First-principles data

[PBE] Lu₄N₄OY in I4/m, no. 87: E_f = -2.01 eV/atom
[HSE06] ordered Zr₀.₅Ti₀.₅NBr in P2/c, no. 13: theoretical smallest direct gap = 2.18 eV
[r2SCAN] AlPPt₅ in P4/mmm, no. 123, (1 1 2) surface plane: WF = 5.32 eV
[r2SCAN] AsK₂Pd₃ in R3̄m, no. 166: E_f = -0.34 eV/atom
[r2SCAN] BaRh2B2 in Fddd, (101) surface: WF = 3.22 eV
[DD-r2SCANH with spin-orbit coupling] Bi₂O₆Pb in P3̄1m, no. 162: theoretical band gap = 1.67 eV; vs experiment: optical gap 1.92 eV (PbSb2O6 type, diffuse reflectance)
[r2SCAN] B₄NiSc in Cmmm, no. 65: theoretical band gap = 0.00 eV
[HSE06+D3] HgGa2Se2S2 in C2: net magnetic moment μ = 0.00 μB/atom
[r2SCAN] CuNb₃Os₂Sn₃ in Imm2, no. 44: E_f = -0.17 eV/atom
[r2SCAN] Cu₂Ga in I4/mmm, no. 139: atomic volume = 12.5 Å3/atom
[r2SCAN] CaNaO₉Sb₃ in R3̄, no. 148, (0001) surface plane: semilocal ionisation potential IP = E_vac − EV = 5.55 eV, depth of the conduction band minimum below the vacuum level in semilocal DFT = 1.90 eV
[r2SCAN] HoOF in F-43m: ρ = 8.70 g/cm3, energy relative to competing phases = 52 meV/atom; vs experiment: HoOF (phase not stated): density 8.4 g/cm³
[r2SCAN] TiZn in P4/mmm: largest atomic magnetic moment = 0.76 μ_B, spontaneous magnetization = 0.00 T, abs((N_↑ − N_↓)/(N_↑ + N_↓)) at EF = 0.0 %, magnetic energy difference ΔE = E_other − EFM (lowest-energy other order) = -6 meV per magnetic atom
[HSE06] BaGa2Te4 in P4/nbm: theoretical band gap = 1.15 eV
[r2SCAN+rVV10] AsNbS₂ in R3̄m, no. 166: ρ = 4.73 g/cm3, energy relative to competing phases = 16 meV/atom, cohesive energy Ec = 4.90 eV/atom, DOS at the Fermi level = 0.40 per eV per atom
[r2SCAN] AsCdPd₅ in P4/mmm, no. 123: ρ = 10.57 g/cm3, cohesive energy Ec = 3.91 eV/atom, DOS at the Fermi level = 0.295 per eV per atom
[VASP (PBEsol with hybrid band edges)] ZnTe grown at 1000 °C with anion share 0.4, incorporating 10% ZnSe and 10^20.3 sodium atoms per cm³: log₁₀(p/cm⁻³) = 17.02, log10 of the compensating charge density in e/cm³ = 19.35, supersaturation Δμ = 0.213 eV
[r2SCAN] Ga₅Rh₄ in C2/m, no. 12: ρ = 9.67 g/cm3, energy relative to competing phases = 16 meV/atom, cohesive energy Ec = 4.66 eV/atom, DOS at the Fermi level = 0.41 per eV per atom
[PBE] LuAsTe in Cmcm: net magnetic moment μ = 0.00 μB/atom
[DD-RSH-CAM] HgBe2F6 in C2/c: theoretical electronic band gap from the dielectric-dependent range-separated hybrid DD-RSH-CAM = 9.28 eV
[r2SCAN+rVV10] delafossite AgCoO₂ in R3̄m, no. 166, (011̄8) surface plane, nonmagnetic calculation: surface energy γ = 1.86 J/m²
[r2SCAN] SiO2: α-quartz with 1 N and 1 O added, structure dcced2: energy relative to the starting structure = -4.31 eV
[r2SCAN] BMoNi in Cmcm, no. 63: net magnetic moment μ = 0.00 μB/atom
[r2SCAN] CuLu₈Na₇S₁₆ in Cm, no. 8: net magnetic moment μ = 0.00 μB/atom